thermal ALD of Al3Ti on Al-terminated Al3Ti(110) from Ti(CH3)2Cp2, then Al(CH3)2Cl, then H2, doses: 10 Pa for 2 s then 100 Pa for 10 s then 100 Pa for 10 s, with 5 s purges / a mean-field microkinetic model on rev-vdW-DF2 (worse than guessing on published processes) (remark: this model missed its lab check; the model has no sink for the precursor's carbon, so any that stays limits growth; saturation is unsure, as dense layers rebuild the surface; no growth of Al3Ti, with solid TiC favoured; that may be false, as this functional puts deposition too far uphill; not yet steady) / net Al atom uptake per ALD cycle at 200 °C: -0.014 atoms/nm² / net Ti atom uptake per ALD cycle at 200 °C: -0.0051 atoms/nm²
thermal ALD of CuAl2 on Al-terminated θ-CuAl2(001) from Cu(acac)2, then Al(CH3CH(CH2)CH3)3, doses: 10 Pa for 2 s then 100 Pa for 10 s, with 5 s purges, acac: acetylacetonate / a mean-field microkinetic model on rev-vdW-DF2 (worse than guessing on published processes) (remark: this model missed its lab check; the precursor already loosens a ligand as it lands; the model has no sink for the precursor's carbon, so any that stays limits growth; saturation is unsure, as dense layers rebuild the surface; no growth of CuAl2, with solid C favoured; that may be false, as this functional puts deposition too far uphill; the co-reactant alone keeps depositing its own metal) / net Al atom uptake per ALD cycle at 400 °C: 0.00 atoms/nm² / net Cu atom uptake per ALD cycle at 400 °C: 0.00 atoms/nm²
thermal ALD of RhAl on Al/Rh-terminated RhAl(110) from Rh(acac)(CO)2, then Al(CH3)3, doses: 10 Pa for 2 s then 100 Pa for 10 s, with 5 s purges, acac: acetylacetonate / a mean-field microkinetic model on RPBE//rev-vdW-DF2 (worse than guessing on published processes) (remark: this model missed its lab check; the model has no sink for the precursor's carbon, so any that stays limits growth; saturation is unsure, as dense layers rebuild the surface; no growth of RhAl, with solid C favoured; that may be false, as this functional puts deposition too far uphill; not yet steady) / net Al atom uptake per ALD cycle at 100 °C: 0.00 atoms/nm² / net Rh atom uptake per ALD cycle at 100 °C: 0.013 atoms/nm² / net Al atom uptake per ALD cycle at 200 °C: 0.00 atoms/nm² / net Rh atom uptake per ALD cycle at 200 °C: 0.0075 atoms/nm² / net Al atom uptake per ALD cycle at 400 °C: 0.20 atoms/nm² / net Rh atom uptake per ALD cycle at 400 °C: 0.0099 atoms/nm²
three-step thermal ALD of NiAl with NiCl2, AlI3 and H2 pulses, in that order, on NiAl(110) with mixed Al–Ni termination, doses: 10 Pa for 2 s then 100 Pa for 10 s then 100 Pa for 10 s, with 5 s purges / a mean-field microkinetic model on r²SCAN+rVV10//rev-vdW-DF2 (worse than guessing on published processes) (remark: this model missed its lab check; growth from the precursor alone may be false; self-limited growth, off the film's composition) / net Al atom uptake per ALD cycle at 300 °C: 0.062 atoms/nm² / net Ni atom uptake per ALD cycle at 300 °C: 3.3 atoms/nm² / net Al atom uptake per ALD cycle at 400 °C: 1.8 atoms/nm² / net Ni atom uptake per ALD cycle at 400 °C: 4.6 atoms/nm²
thermal ALD of RuAl on Al-terminated RuAl(100) using Ru(CO)5 and then Al(C2H5)3, doses: 10 Pa for 2 s then 100 Pa for 10 s, with 5 s purges / a mean-field microkinetic model on rev-vdW-DF2 (worse than guessing on published processes) (remark: this model missed its lab check; growth from the precursor alone may be false; the model has no sink for the precursor's carbon, so any that stays limits growth; no growth of RuAl, with solid C favoured; that may be false, as this functional puts deposition too far uphill) / net Al atom uptake per ALD cycle at 100 °C: 0.00 atoms/nm² / net Ru atom uptake per ALD cycle at 100 °C: 0.00 atoms/nm²